Simulation summary

When an O atom (neighbours Ga at 1.85 Å (which has 4 O), Ga at 2.02 Å (4 O), Ga at 2.06 Å (5 O), Ga at 2.13 Å (6 O)) in amorphous Ga-Zn oxide (Ga:Zn = 5:1) (defect-free, quenched sample 8) is calculated with LAK ΔSCF on r2SCAN geometries (remark: not checked against measurements; a learned potential made the glass), the O 1s core-level binding energy shift relative to the O average in the defect-free film is 0.44 eV. We ran PBEsol ΔSCF on r2SCAN geometries on the In_Hf–In_Hf center in monoclinic hafnium(IV) oxide (charge 0, atom: O with 1 O at 1.50 Å, 1 In at 2.16 Å and 1 Hf at 2.22 Å, 2.2 Å from the defect) (remark: such values missed their lab check; less sure, as charge may have moved towards the hole) and found that its O 1s core-level shift relative to the same site in the perfect crystal is 2.16 eV and its ΔE_B(O 1s) relative to the perfect-crystal O site average is 1.92 eV. We ran HSE06 ΔSCF on an O atom (bonded to 2 Si at 1.59 to 1.70 Å with an angle of 151°; 3.8 Å from the defect's centre; 0.2 Å into the Si from the interface) at a Si vacancy (charge +1; spin moment 1 μB; 3.4 Å into the Si from the interface) in a stack of SiO2 on Si(001) (model 3) (remark: atoms' shifts narrowly missed their lab check; one small model of the interface; the mean of any spin-split line; atoms move off their sites; the defect has rebonded away from its first site; includes this model's interface dipole) and found that its core-level shift (CLS) of O 1s from its mean binding energy inside the pristine (defect-free) amorphous SiO2 is 0.03 eV. We ran HSE06 ΔSCF on r2SCAN geometries on an O atom (neighbours Zn at 2.08 Å (which has 5 O), In at 2.11 Å (6 O), In at 2.11 Å (5 O), In at 2.50 Å (6 O)) in amorphous oxide of In and Zn in the atomic ratio 2:1 (quenched sample no. 5, free of defects) (remark: not checked against measurements; a learned potential made the glass) and found that its O 1s core-level binding energy shift relative to the O average in the defect-free film is -0.04 eV. When an O atom (of a hydroxyl; neighbours Ga at 1.93 Å (which has 4 O), In at 2.21 Å (5 O); H at 0.974 Å; 0.97 Å from the defect) at interstitial H (charge +1; as a hydroxyl; nearest metals Ga at 2.4 Å, Ga at 2.6 Å, In at 2.6 Å, Zn at 2.8 Å and In at 3.3 Å) in amorphous 1:4:1 indium-gallium-zinc oxide is calculated with r2SCAN ΔSCF (remark: a learned potential made the glass; includes a lasting rearrangement of the glass; without the cell's charged background, about 0.2 eV higher per unit of positive charge), the O 1s core-level binding energy shift relative to the O average in the defect-free film is 1.62 eV. We ran HSE06 ΔSCF on r2SCAN geometries on Ti on In's site next to Zn on In's site in bixbyite In2O3 [Ia-3] (charge 0, on the In site with 6 O at 2.18 Å and the In site with 6 O at 2.13 to 2.23 Å, atom: O with 1 Ti at 1.86 Å and 2 In at 2.15 to 2.26 Å, 1.9 Å from the defect) (remark: such values missed their lab check) and found that its O 1s core-level shift relative to the perfect crystal is -0.18 eV. We ran HSE06 ΔSCF on r2SCAN geometries on the Mg_Ga–Hf_Ga center in beta-gallium sesquioxide (charge 0, on the Ga site with 6 O at 1.94 to 2.07 Å, atom: O with 2 Ga at 1.86 to 2.02 Å, 1 Hf at 2.10 Å and 1 Mg at 2.19 Å, 2.1 Å from the defect) (remark: such values missed their lab check) and found that its O 1s core-level shift relative to the same site in the perfect crystal is -0.01 eV and its ΔE_B(O 1s) relative to the perfect-crystal O site average is 0.09 eV. We ran r2SCAN ΔSCF on an O atom (neighbours Zn at 1.93 Å (which has 4 O), Zn at 1.94 Å (4 O), Zn at 1.96 Å (4 O), Zn at 2.05 Å (5 O); 2.56 Å from the defect) at an O vacancy (charge 0; the missing O was bonded to 1 Ga and 3 Zn; nearest metals Ga at 1.4 Å, Zn at 1.6 Å, Zn at 2.2 Å, Zn at 2.3 Å and Zn at 3.2 Å) in amorphous oxide of Ga and Zn in the atomic ratio 1:2 (remark: not checked against measurements; a learned potential made the glass) and found that its O 1s core-level binding energy shift relative to the O average in the defect-free film is -0.31 eV. We ran LAK ΔSCF on r2SCAN geometries on an O atom (of a hydroxyl; neighbours Zn at 2.04 Å (which has 4 O), In at 2.16 Å (6 O), Zn at 2.20 Å (5 O); H at 0.974 Å; 0.97 Å from the defect) at interstitial H (charge +1; as a hydroxyl; nearest metals Zn at 2.4 Å, Zn at 2.5 Å, Zn at 2.5 Å, In at 2.6 Å and Zn at 2.6 Å) in amorphous In-Zn oxide (In:Zn = 1:2) (remark: a learned potential made the glass; without the cell's charged background, about 0.2 eV higher per unit of positive charge) and found that its O 1s core-level binding energy shift relative to the O average in the defect-free film is 2.24 eV. We ran PBEsol ΔSCF on HSE06 geometries on an O atom (bonded to 1 Si at 1.63 Å and 2 Hf at 2.10 to 2.40 Å; 2.3 Å from the defect's centre; 0.3 Å into the amorphous HfO2 from the SiO2/HfO2 interface nearest the channel's upper face) at an O vacancy (charge 0; 0.9 Å into the amorphous HfO2 from the SiO2/HfO2 interface nearest the channel's upper face) in a stack of (110) silicon with HfO2 over an interlayer of SiO2 (remark: atoms' shifts narrowly missed their lab check; one small model of the interface) and found that its E_B(O 1s, with defect) − E_B(O 1s, same atom without defect) is 0.35 eV, its initial-state O 1s binding energy shift relative to the same atom in the defect-free structure is 0.48 eV and its contribution of final-state screening to the oxygen 1s XPS shift compared with the same atom without the defect is -0.13 eV. When an O atom (bonded to C and Ru; O-C 1.25 Å, O-Ru 2.11 Å) of intact adsorbed Ru(acac)3 on clean (0001) surface of ruthenium (surface coverage 0.63 nm⁻²) is calculated with r2SCAN ΔSCF on r2SCAN+rVV10 geometries (remark: not checked against measurements; partly dissociated, with a bond stretched by over 18%), the O 1s BE shift from O with 2 bonded H neighbors in H2O vapor (WF of the adsorbate-free surface added) is -3.90 eV, the initial-state O 1s binding energy shift (vs. O bound to 2 H in gaseous H2O, work function of the adsorbate-free surface added) is 1.02 eV and the final-state (FS) term of the O 1s CLS (ref. O bound to 2 H in H2O gas, adsorbate-free surface WF added) is -4.92 eV. We ran PBEsol ΔSCF on r2SCAN geometries on an O atom (bonded to 4 Hf at 2.09 to 2.69 Å; 2.5 Å from the defect's centre; 4.3 Å into the monoclinic HfO2(010) from the electrode's outer plane) at interstitial F (1.9 Å into the monoclinic HfO2(010) from the electrode's outer plane) in a stack of monoclinic HfO2(010) between Pt(111) electrodes (remark: atoms' shifts narrowly missed their lab check; one small model of the interface) and found that its E_B(O 1s, with defect) − E_B(O 1s, same atom without defect) is -0.24 eV, its initial-state O 1s binding energy shift relative to the same atom in the defect-free structure is -0.35 eV and its contribution of final-state screening to the oxygen 1s XPS shift compared with the same atom without the defect is 0.11 eV. We ran r2SCAN ΔSCF on an O atom (neighbours Ga at 1.80 Å (which has 4 O), Zn at 1.96 Å (2 O), In at 2.07 Å (6 O); 2.76 Å from the defect) at an O vacancy with one H 2.4 Å away (charge -1; as H on metal; the missing O was bonded to 1 Ga and 2 Zn; the metals nearest to the vacant site are Zn at 1.5 Å, Ga at 1.6 Å, Zn at 1.6 Å, Zn at 3.5 Å and Ga at 3.6 Å) in a-InGaZnO4 (low density, 5.24 g/cc) (remark: not checked against measurements; a learned potential made the glass; metals trap two of the electrons, and in HSE06 such forms are almost never as stable as charge +1; without the cell's charged background, about 0.2 eV higher per unit of positive charge) and found that its O 1s core-level binding energy shift relative to the O average in the defect-free film is -0.46 eV. When the Na_Zn–In_Zn center in ZnO (zinc monoxide) (charge 0, atom: O with 2 Zn at 1.95 Å, 1 In at 2.02 Å and 1 Na at 2.21 Å, 2.0 Å from the defect) is calculated with r2SCAN ΔSCF (remark: such values missed their lab check), the O 1s core-level shift relative to the perfect crystal is -0.12 eV, the initial-state contribution to the O 1s core-level shift relative to the perfect crystal is -0.18 eV and the ΔE_B(O 1s) due to final-state effects (vs. the pristine host) is 0.06 eV. We ran LAK ΔSCF on r2SCAN geometries on an O atom (neighbours Zn at 1.94 Å (which has 4 O), Zn at 1.96 Å (4 O), Zn at 1.97 Å (4 O), In at 2.36 Å (6 O)) in amorphous 1:3:6 indium-gallium-zinc oxide (quenched sample no. 8, free of defects) (remark: not checked against measurements; a learned potential made the glass) and found that its O 1s core-level binding energy shift relative to the O average in the defect-free film is -0.42 eV. We ran LAK ΔSCF on r2SCAN geometries on an O atom (neighbours Ga at 1.83 Å (which has 4 O), Ga at 1.88 Å (4 O), Ga at 1.94 Å (3 O); 3.88 Å from the defect) at an O vacancy holding one H (charge -1; as H on metal; the missing O was bonded to 2 Ga and 2 Zn; nearest metals Ga at 1.6 Å, Ga at 2.1 Å, Zn at 2.4 Å, Zn at 3.3 Å and Zn at 3.4 Å) in amorphous oxide of Ga and Zn in the atomic ratio 2:1 (remark: not checked against measurements; a learned potential made the glass; metals trap two of the electrons; includes a lasting rearrangement of the glass; without the cell's charged background, about 0.2 eV higher per unit of positive charge) and found that its O 1s core-level binding energy shift relative to the O average in the defect-free film is -0.17 eV. We ran HSE06 ΔSCF on r2SCAN geometries on an O atom (of a hydroxyl; neighbours Ga at 2.05 Å (which has 6 O), In at 2.26 Å (5 O), In at 2.34 Å (6 O); H at 0.991 Å; 0.99 Å from the defect) at interstitial H (charge +1; as a hydroxyl; nearest metals Ga at 2.7 Å, In at 2.7 Å, In at 2.8 Å, In at 2.9 Å and In at 3.0 Å) in amorphous In-Ga-Zn oxide (In:Ga:Zn = 4:1:1) (remark: a learned potential made the glass; includes a lasting rearrangement of the glass; without the cell's charged background, about 0.2 eV higher per unit of positive charge) and found that its O 1s core-level binding energy shift relative to the O average in the defect-free film is 1.70 eV. We ran HSE06 ΔSCF on an O atom (bonded to 5 La at 2.37 to 2.90 Å; 6.0 Å from the defect's centre; 5.0 Å into the amorphous La2O3 from the other interface) at an O vacancy (charge 0; 3.5 Å into the amorphous La2O3 from the interface) in a stack of amorphous La2O3 on amorphous HfO2 (remark: atoms' shifts narrowly missed their lab check; one small model of the interface; includes a wider rearrangement of the stack; atoms move off their sites; the atoms were relaxed in a higher electronic state) and found that its core-level shift (CLS) of O 1s from its mean binding energy inside the pristine (defect-free) amorphous La2O3 is -0.12 eV. We ran r2SCAN ΔSCF on Mg on Si's site next to interstitial Li in alpha-quartz SiO2 [P3221] (charge -1, atom: O with 1 Si at 1.57 Å, 1 Li at 1.86 Å and 1 Mg at 1.95 Å, 1.9 Å from the defect) (remark: such values missed their lab check) and found that its O 1s core-level shift relative to the perfect crystal is -2.70 eV, its initial-state contribution to the O 1s core-level shift relative to the perfect crystal is -2.51 eV and its ΔE_B(O 1s) due to final-state effects (vs. the pristine host) is -0.19 eV. We ran HSE06 ΔSCF on HSE06+D3(BJ) geometries on an O atom (bonded to 1 H at 0.96 Å and 1 Al at 1.76 Å with an angle of 111°; 2.9 Å from the defect's centre; 0.9 Å into the amorphous Al2O3 from the interface) at an O dangling bond (backed by one Al) (charge -1; 1.7 Å into the amorphous Al2O3 from the interface) in a stack of amorphous Al2O3 on monolayer WSe2 (remark: atoms' shifts narrowly missed their lab check; one small model of the interface; includes a wider rearrangement of the stack; a bond of the stack has broken; the defect has rebonded away from its first site) and found that its core-level shift (CLS) of O 1s from its mean binding energy inside the pristine (defect-free) amorphous Al2O3 is -1.46 eV. We ran r2SCAN ΔSCF on an O atom (neighbours Ga at 1.90 Å (which has 4 O), Zn at 1.94 Å (4 O), Ga at 2.06 Å (5 O), In at 2.41 Å (5 O)) in amorphous In-Ga-Zn oxide (In:Ga:Zn = 1:1:2) (defect-free, quenched sample 8) (remark: not checked against measurements; a learned potential made the glass) and found that its O 1s core-level binding energy shift relative to the O average in the defect-free film is 0.24 eV. We ran PBEsol ΔSCF on r2SCAN geometries on the Re_Ti defect in rutile titanium(IV) oxide (charge +3, atom: O with 1 Re at 1.86 Å and 2 Ti at 2.10 to 2.12 Å, 1.9 Å from the defect) (remark: such values missed their lab check) and found that its O 1s core-level shift relative to the perfect crystal is 0.61 eV. When an O atom (bonded to 2 Al at 1.74 to 1.76 Å with an angle of 112°; 3.4 Å from the defect's centre; 4.8 Å into the amorphous Al2O3 from the other interface) at an O vacancy (charge 0; 5.1 Å into the amorphous Al2O3 from the interface) in a stack of amorphous Al2O3 with an amorphous HfO2 overlayer is calculated with HSE06 ΔSCF (remark: atoms' shifts narrowly missed their lab check; one small model of the interface), the core-level shift (CLS) of O 1s from its mean binding energy inside the pristine (defect-free) amorphous Al2O3 is -0.50 eV. We ran HSE06 ΔSCF on an O atom (bonded to 1 H at 1.02 Å, 1 Si at 1.67 Å and 1 In at 2.20 Å; bonded to the added H; 1.7 Å into the amorphous SiO2 from the interface) at an O vacancy with added H (charge +1; 1.3 Å into the amorphous SiO2 from the interface) in a stack of amorphous InGaZnO4 with an amorphous SiO2 overlayer (remark: atoms' shifts narrowly missed their lab check; one small model of the interface; includes a wider rearrangement of the stack; atoms move off their sites; the passivant doesn't stay bonded at the defect; a lower structure may be missing) and found that its E_B(O 1s, with defect) − E_B(O 1s, same atom without defect) is 1.39 eV.